DFT results

Q: What does rVV10 give for Cu₃AlIn₂Se₆ in C2?
A: The mean atomic volume is 23.5 A^3/atom.

Q: What does HSE06 give for LuWN₃ in C2/c?
A: The mean atomic volume is 15.0 A^3/atom.

Q: What does SevenNet-l3i5 (machine-learned potential) give for BaZn₂Bi₂ in I4/mmm?
A: The enthalpy of formation is -0.40 eV atom⁻¹.

Task: estimate the rVV10 result for a sheet of BiAs3S6 in P21/m (2 layers).
Answer: electron affinity 4.61 eV

Task: estimate the PBEsol result for TaTi₃P₄ in C2.
Answer: DOS near EF (about ±0.4 eV) 0.812 states/eV per atom and formation energy referenced to the I41md phases of TiP and TaP 6.844 meV atom⁻¹

Task: estimate the HSEsol result for a two-dimensional crystal of HgNO₃I in Pnma (1 layer thick).
Answer: theoretical smallest direct gap 4.035 eV

Q: What does HSE06 give for the (112̄0) facet of ordered Ba₀.₅Sr₀.₅F in R3̄m (6.6-Å-thick slab)?
A: The theoretical band-gap energy is 0.00 eV.

Q: What does MACE-MPA-0 (machine-learned potential) give for Sr6HfO8 in Fm-3m?
A: The mean atomic volume is 17.7 A^3/atom.

Task: estimate the HISS result for HgGeTe in P3m1.
Answer: DOS near EF (about ±0.4 eV) 0.103 states/eV per atom

Q: What does HLE16 give for the (110) facet of RbSnCl₂I in P1̄ (9.2-Å-thick slab)?
A: The ionization energy is 7.52 eV.

Task: estimate the SOGGA11 result for BaSb₂P in C2/m (remark: doubtful: it relaxed to a cell whose proportions differ from the given one's by over 8%).
Answer: DOS near EF (about ±0.4 eV) 0.225 states/eV per atom

Task: estimate the r²SCAN+D3(BJ) result for the (101̄0) facet of Ti₂Cu₃Al in P6₃/mmc (12.8-Å-thick slab).
Answer: DOS near EF (about ±0.2 eV) 0.580 states/eV per atom, spin polarisation near the Fermi level 6.76 % and highest spin magnetic moment among all atomic sites 1.227 Bohr magnetons

Task: estimate the r2SCAN result for Ir₃NiB₃ in R3̄.
Answer: enthalpy of formation -0.21 eV atom⁻¹

Task: estimate the r2SCAN result for a neutral Al vacancy (site 3 of 5) in Ga3Al5P4As4 in R3m (48-atom cell).
Answer: mean radial displacement of the defect's first coordination shell (positive outward) 0.050 angstrom and displacement d_max of the most displaced host atom 0.082 angstrom

Q: What does r²SCAN+SOC give for a neutral silicon-site vacancy (VSi) (site 4 of 6) in ordered Ge₀.₅Si₃Sn₀.₅C₃ in Cm (supercell size: 42 atoms, reference: pure elements) (remark: doubtful: it includes the strain energy of another functional's geometry)?
A: The E_form is 5.72 eV.

Q: What does optPBE-vdW give for RuNi₃InSi₇ in P1 (dopants on nearby sites) (remark: doubtful: it includes the strain energy of another functional's geometry)?
A: The binding energy Eb of the defect pair (negative for attraction) is -0.302 eV.

Task: estimate the vdW-DF-cx result for a (0001) slab of Mn₂Ga₂Si (ca. 10 Å thick, in the ordered crystal's own setting).
Answer: work function φ 4.59 eV

Q: What does r2SCAN give for a scandium substitutional on calcium (ScCa) (10-fold site) in Ca₅Pt₂ in P1̄ (1 in every 20 substituted)?
A: The DOS near EF (about ±0.4 eV) is 0.574 states/eV per atom.

Q: What does HSE06 give for the (101̄0) facet of MgGdAg in P6̄2m (13.2-Å-thick slab) (remark: not the ground state)?
A: The magnetization M is 2.73 μ_B/atom.

Task: estimate the r2SCAN result for the (110) surface of MgHf4N5 in I4/m (10.0 Å film).
Answer: DOS near EF (about ±0.2 eV) 0.355 states/eV per atom

Q: What does LDA give for WCl₄ in C2/m?
A: The mean atomic volume is 20.1 A^3/atom.

Q: What does r²SCAN+D4 give for neutral carbon on the nitrogen site (CN) in ordered Hg₀.₅Zn₀.₅C₂N₂S₂ in P1 (cell size N_atoms = 28)?
A: The net spin magnetization integrated over the cell is 1 Bohr magnetons and the highest spin magnetic moment among all atomic sites is 0.162 Bohr magnetons.

Task: estimate the SevenNet-l3i5 (machine-learned potential) result for the (110) facet of Cs₂TaBr₂I₄ in C2/m (19.3-Å-thick slab).
Answer: surface energy γ 0.01 J m⁻²

Q: What does PBEsol give for ordered Ca₃Sn₀.₅Si₀.₅O in P4/mmm?
A: The theoretical band-gap energy is 0.00 eV.